{"formula": "TiIrCo2", "sg": "P4/mmm", "xc": "MVS", "density of states within about 0.4 eV of the Fermi energy [states/eV per atom]": 1.175}
{"formula": "La6IrTe2", "sg": "P-62m", "xc": "MACE-MPA-0 (machine-learned potential)", "formation enthalpy [eV atom⁻¹]": -0.91}